Calculated properties

PBEsol on HSE06 geometries predicts that the vacancy-Mg pair (V_Al–Mg_Al) in AlN (charge 0, spin 1, about Cs symmetry, nucleus: Mg with 4 N at 2.01 to 2.06 Å, part of the defect, 3.11 Å from the atom with the most spin) (remark: the ground state is unsure; may be spin-contaminated) has a magnesium-25 quadrupole coupling constant eQV_zz/h of 6.25 MHz and a Voronoi spin population of the atom of -0.002 electrons.
PBEsol with a finer k-mesh on r²SCAN+rVV10 geometries predicts that a shorted capacitor of polar (Pca21) HfO2 (001) between Ti-ended TiN(111) electrodes (8 cation planes thick, rock-salt TiN strained to fit the film, abrupt single-domain model, polarization counted from cubic fluorite, with 1/2 O removed and 1/2 F added for each outermost cation at its top interface) (remark: not checked against measurements) has an energy asymmetry between the polar states, E(Pup) − E(P_down) of -0.21 J/m^2.
ωB97M-V//ωB97X-D3(BJ) gives the gas-phase ion-pair formation e⁻ + Mg(OH)(dmap) → Mg(dmap)⁺ + OH⁻ + e⁻ (dmap: 1-dimethylamino-2-propoxo) (remark: not checked against measurements) a minimum energy thermochemically required for the reaction at 0 K of 9.02 eV.
PBEsol on HSE06 geometries gives Ta on Sn's site next to a vacancy of Sn in rutile SnO2 (P42/mnm) (charge -2, spin 1/2, about C1 symmetry, nucleus: O with 2 Sn at 2.07 to 2.10 Å, with the most spin) an isotropic ¹⁷O HFCC of -23.0 MHz, a ¹⁷O anisotropic hfi parameter (A∥ − a)/2 of -96.1 MHz, a ¹⁷O CQ of -8.53 MHz and a Voronoi spin population of the atom of 0.666 electrons.
r²SCAN+rVV10 predicts that a t-ZrO2 (101) slab in vacuum (P42/nmc, 6 cation layers) (indexed on a 3.6 × 3.6 × 5.2 Å cell, with 2 H2O taken up on each face, doped with 2 Y for Zr and 1 O vacancy per 45 Å² cell, dopants in the outermost cation layer) (remark: not checked against measurements; sensitive to the arrangement of H) has a vacuum-level offset of the doped film minus that of the undoped film (dopant-side face relative to the opposite face) of -1.20 eV.
PBEsol on HSE06 geometries gives the P-Mg pair (P_C–Mg_Si) in 4H-CSi (P63mc) (4H polytype, charge 0, spin 1/2, on the quasi-cubic site of C and the quasi-cubic site of Si, about Cs symmetry, nucleus: C with 4 Si at 1.88 to 1.90 Å, 2.83 Å from the atom with the most spin, mean of 2 alike) a carbon-13 contact hyperfine coupling of 7.43 MHz, an anisotropic ¹³C HFC A_aniso (A∥ = A_iso + 2A_aniso) of 6.67 MHz and a Voronoi spin population of the atom of 0.061 electrons.
ωB97M-V//ωB97X-D3(BJ) gives the gas-phase dissociative ionization e⁻ + CoCp(CO)(OH2) → CoCp(OH2)⁺ + CO + 2 e⁻ (remark: not checked against measurements; a ground state's spin is unsure) a minimum energy thermochemically required for the reaction at 0 K of 7.11 eV.
LAK on r²SCAN geometries gives an O atom (bonded to 1 Ga and 3 Zn at 1.87 to 2.04 Å) in amorphous GaZnO_x (Ga/Zn = 1/5) (defect-free quenched configuration #7) (remark: such values missed their lab check; a learned potential made the glass; the sign means little, as η is near 1) an electric quadrupole coupling constant C_Q of the O-17 nucleus of -1.57 MHz.
r²SCAN+rVV10 gives GaAs(110) + 8.9 Br/nm² (adsorbed on the bare surface) (lateral cell area of 1.35 nm²) (remark: a rebuilt layer, which a real surface needn't reach; this method missed its lab check on level shifts) a change in the vacuum level from the unmodified surface, with potentials aligned deep in the slab of 0.77 eV.
rev-vdW-DF2 predicts that Nb-for-Te substitution in a freestanding 2H-phase MoTe2 monolayer (remark: such values missed their lab check) has a (1-/2-) CTL above the VBM of 1.74 eV, a (1-/2-) CTL below the CBM of -0.64 eV and a Fermi-level position of the -1/-2 charge-state transition, with the vacuum level as zero of -3.34 eV.
LAK on r²SCAN geometries gives a Zn atom (bonded to 4 O; 3.21 Å from the defect) at an O vacancy holding two H (charge +2; as one H on metal and a hydroxyl; the missing O was bonded to 2 Ga and 1 Zn; nearest metals Ga at 1.8 Å, Ga at 1.9 Å, Zn at 3.2 Å, Ga at 3.4 Å and Ga at 3.5 Å) in amorphous Ga-Zn oxide (Ga:Zn = 2:1) (remark: such values missed their lab check; a learned potential made the glass; the sign means little, as η is near 1) an electric quadrupole interaction constant C_Q(⁶⁷Zn) of 11.7 MHz.
DFT-r2SCAN predicts that an O atom (bonded to 2 Ga and 2 Zn; 3.80 Å from the defect) at an O vacancy (charge +2; the missing O was bonded to 1 Ga and 2 Zn; nearest metals Zn at 1.9 Å, Ga at 2.4 Å, Zn at 2.4 Å, Ga at 2.7 Å and Zn at 2.8 Å) in amorphous GaZnO_x (Ga/Zn = 1/1) (remark: such values missed their lab check; a learned potential made the glass) has an electric quadrupole coupling constant C_Q of the O-17 nucleus of -1.67 MHz and an electric field gradient asymmetry parameter of 0.87.
RPBE on r²SCAN geometries gives Zn diffusing by the vacancy mechanism in AlIr (Pm-3m) (on the Al sublattice, in a pair with one Al vacancy) (remark: not checked against measurements) a binding energy of the solute–vacancy pair (positive values mean binding) of -0.10 eV.
rev-vdW-DF2 gives S/IrSi(011) (Si-terminated surface) (cell axes with b < a < c, 1.3 S/nm², most stable site) (remark: this method missed its lab check on pure metals) a S adsorption energy E_ads referenced to gas-phase H2S minus H2 (negative values are exothermic) of -1.27 eV.
RPBE//rev-vdW-DF2 gives the reaction Co(CH2CHCH2)* → Co(CH2CHCH)* + H* on Co/Si-terminated CoSi2(110) (remark: the surface itself rearranges) a forward barrier Ea,fwd, referenced to the adsorbed reactant of 0.81 eV.
ωB97M-V/C-PCM//B3LYP-D4 gives the aqueous oxidation of the Si-H bond of SiH(CH3)2-H (a cluster model of hydrogen-rich SiC or SiCO) by HO2⁻ (3 additional explicit waters, etchant concentration 1 mol L⁻¹, via a stepwise oxidation mechanism, not the lowest route located) (remark: this method missed its lab check) a Gibbs energy of activation at 25 °C taken as the largest increase from the reactants or any preceding minimum of 85.2 kJ/mol.
DFT-r2SCAN gives Sb on La's site in hexagonal La2O3 (P-3m1) (net spin 0 μB at charge +2 and 1 μB at charge +1, in a metastable form at charge +1) (remark: one charge is never the lowest (negative U); one vibration describes it poorly; the host also self-traps holes; from an extrapolated curve; such barriers missed their lab check, and real ones can be far lower) a classical hole trapping barrier from configuration-coordinate potential energy curves, defect charge +1 before capture of 0.03 eV and a Marcus hole-capture barrier, q = +1 of 0.05 eV.
RPBE on rescaled r²SCAN geometries gives interstitial P in NTi (Fm-3m) (P pushes one N aside and takes its lattice position, PH3/H2 atmosphere at 1 bar of each gas, barring compound formation) (remark: not checked against measurements; the small cell strains the interstitial, raising its energy) a base-10 logarithm of the solid solubility of phosphorus at 100 °C in atoms per matrix atom of -105.2, a base-10 logarithm of the solid solubility of phosphorus at 400 °C in atoms per matrix atom of -57.8 and a base-10 logarithm of the solid solubility of phosphorus at 800 °C in atoms per matrix atom of -35.7.
DFT-r2SCAN gives an interstitial Ti atom in amorphous hydrogenated silicon nitride, a-SiN:H, containing 20 at.% H (charge state +4, averaged over the lowest-energy site in each cell) (remark: this method missed its lab check; the glass is a bond-switching model) a minimum interatomic distance to Ti of 1.86 Å.
DFT (LDA) gives an AbA–CaC–BcB–CaC–AbA-stacked 5-layer MoSe2 (site order: bottom to top, uppercase = anion) (remark: not checked against measurements) an a (fixed at the monolayer value) of 3.244 Å, a dipole potential step (upper vacuum relative to lower vacuum) of 0.0 mV and an out-of-plane 2D polarization (positive upward) of 0.000 pC/m.
RPBE-D3//r²SCAN+rVV10 gives acetic acid adsorbed on bare rutile GeO2(110) (not dissociated, surface concentration 0.93E14 cm-2) (remark: depends on the slab's thickness; at best metastable, as a reacted form is lower in r2SCAN+rVV10) an E_ads (negative for stable adsorption) of -1.09 eV.
r²SCAN ΔSCF predicts that the vacancy-Si pair (V_In–Si_In) in CuAu-type As2GaIn (In and Ga in alternate (001) planes (the real alloy is mostly random), charge -2, atom: As with 2 Ga at 2.45 Å and 1 In at 2.61 Å, 2.2 Å from the defect) (remark: such values missed their lab check; one k-point can split like atoms by about 0.3 eV) has an As 3d core-electron binding energy shift (ΔCEBE) relative to the pristine lattice of -0.95 eV, an As 3d BE shift due to initial-state effects, relative to the perfect lattice of -0.93 eV and a ΔEB(As 3d) due to final-state effects (vs. the pristine host) of -0.02 eV.
DFT-r2SCAN gives a Ga atom (bonded to 4 O; 3.74 Å from the defect) at interstitial H (charge -1; as a hydroxyl; nearest metals Ga at 2.5 Å, Ga at 2.8 Å, Ga at 2.8 Å, Ga at 2.8 Å and Zn at 3.2 Å) in amorphous GaZnO_x (Ga/Zn = 5/1) (remark: not checked against measurements; a learned potential made the glass; metals trap two of the electrons; without the cell's charged background, about 0.2 eV higher per unit of positive charge; with the core hole its sign may differ) a ΔEB(Ga 1s, initial state) with respect to the pristine-film Ga average of 0.11 eV and an initial-state ΔBE(Ga 1s) vs. the same atom without the defect of 0.15 eV.
rev-vdW-DF2//r²SCAN+rVV10 predicts that the etch step CCl4(g) → CCl3 (on 2 Mo) + Cl (on 2 Mo), where the CCl3 is held only through its Cl, with no bond from its C to the surface (CCl4 breaking its C-Cl bond) on clean β-Mo2N(001) (lateral cell area of 1.44 nm²) (remark: not checked against measurements; a far lower form of the product probably exists; its electronic state is in doubt; r2SCAN+rVV10's magnetism here may be an artefact; the surface is metastable, as it has a lower form) has a product energy with respect to the separated reactants of -2.78 eV.
DFT-HSE06 predicts that an added N atom (bonded to 4 In at 2.09 to 2.17 Å; 6.8 Å into the amorphous In3GaZn2O8 from the interface) at an O vacancy with added N (charge -1; 6.8 Å into the amorphous In3GaZn2O8 from the interface) in a stack of amorphous Al2O3 on amorphous In3GaZn2O8 (remark: one small model of the interface; includes a wider rearrangement of the stack) has a ground-state N partial charge from intrinsic atomic orbitals of -0.94 e.
RPBE//rev-vdW-DF2 predicts that HCOOH on F-precovered Rh(111) (9.9 F/nm²) (simulation cell of 1.01 nm² in the surface plane) (remark: the same calculation in rev-vdW-DF2 missed its lab check on clean surfaces) has an adsorption energy (negative values indicate binding) of -0.57 eV.
DFT-r2SCAN gives an Co atom dissolved interstitially in amorphous Al2SiO5 (charge state q = +2, arithmetic mean over cells) (remark: a learned potential made the glass) an atoms-in-molecules charge of Co in the pre-migration state of 1.39 e, a total spin moment at the initial state (IS) of the hop of 3 μB, a distance from Co to its nearest atom at the start of migration of 1.96 Å and a deformation energy of the glass, initial site of the hop of 2.10 eV.
HSE06 on r²SCAN+rVV10 geometries predicts that a t-ZrO2 (110) slab in vacuum (P42/nmc, 6 cation layers) (indexing cell 3.6 Å × 3.6 Å × 5.2 Å, HF uptake of 2 per 26 Å² per side) (remark: not checked against measurements; it may have no barrier to the lower form; sensitive to the arrangement of H; only metastable) has a magnitude of the vacuum-level offset between the two faces of 0.00 eV.
DFT-HSE06 gives the vacancy-F pair (V_Mg–F_O) in MgO (charge +2, spin 3/2, about C2v symmetry, nucleus: O with 5 Mg at 2.13 to 2.25 Å, 2.96 Å from the atom with the most spin) (remark: HSE06, which gave the structure, may spread the hole too far) a ¹⁷O HFC principal value Aii (lowest in magnitude) of 20.5 MHz, an intermediate-magnitude principal value of the ¹⁷O hyperfine tensor of 22.9 MHz, a principal component of A(¹⁷O) with the largest absolute value of -88.6 MHz and an A_iso^core(¹⁷O) of 31.7 MHz.
rev-vdW-DF2 gives diffusion of subsurface P toward the Al-terminated Al3Ti(110) surface (phosphorus at 1.4 atoms/nm², resurfacing from the most favorable site at most 2.15 Å deep to the most favorable surface site) (remark: not checked against measurements; a host atom moved far off its site; metastable, as a structure with a displaced host atom lies over 1 eV lower; the saddle leads to a state with a displaced host atom; not the effective barrier, as the route passes a lower minimum that would trap the atom) an ETS − EIS without zero-point energy of 0.18 eV.
rev-vdW-DF2 gives the band of the antisymmetric Ge-H stretch of GeH3 bonded to Ge (one mode per cell) at the reacting site after the step Ge2H6(g) → GeH3* + GeH3* (at two bonded surface atoms (bare Si and bare Ge)) on H/Si(110) (H-capped everywhere but the reacting site) (lateral cell size 1.3 nm²) (remark: the product may have lower forms) a harmonic normal-mode frequency of 2056 1/cm.
ωB97X-D3(BJ) gives the PtH(CH3)(CO)2 + SiH4 → PtH2(CO)2 + SiH3CH3 TS (ligand exchange, gas phase) (step 1 of 2 on the singlet surface) a Pt-C bond length (bond that breaks during the reaction) of 2.16 Å, a Mayer bond order of the Pt–C bond broken in the reaction of 0.77, a Si-H bond length (bond that breaks during the reaction) of 1.68 Å, a Mayer bond order of the Si–H bond broken in the reaction of 0.64, a d(Pt–H) for the bond formed by the reaction of 1.75 Å and a Mayer bond order of the Pt–H bond formed in the reaction of 0.31.